First-principles data

crystal & symmetry & functional & remark & energy of mixing ΔE_mix (reference states: Pt2GeSi and Pd2GeSi, both in space group Pm) [meV/atom] \\
\hline
PdPt3Ge2Si2 & Pm & DFT (r2SCAN) & doubtful: it includes the strain energy of another functional's geometry & -3.714 \\